| Formula | Space group | Functional | Result |
|---|---|---|---|
| stannite InZn₂CuSe₄ | - | Boltzmann equation in r2SCAN | Wigner coherence term as a fraction of the total lattice thermal conductivity at 300 K (r2SCAN, Boltzmann transport) 1.74 %; ratio of maximum to minimum directional lattice thermal conductivity at 300 K from the Boltzmann transport equation with the r2SCAN functional 1.00; r2SCAN BTE phonon thermal conductivity κph in the direction of poorest heat conduction at 300 K 8.26 W/(m·K); mean ratio of phonon line width to phonon frequency at 300 K (DFT-BTE, r2SCAN) 1.82 %; κl,avg (300 K, phonon BTE, r2SCAN) 8.27 W/(m·K); average lattice thermal conductivity at 300 K for a grain size of 20 nm (r2SCAN) 1.98 W/(m·K) |
| MoF₃ | R-3c | Boltzmann equation in r2SCAN | Wigner coherence term as a fraction of the total lattice thermal conductivity at 300 K (r2SCAN, Boltzmann transport) 5.49 %; mean ratio of phonon line width to phonon frequency at 300 K (DFT-BTE, r2SCAN) 2.65 % |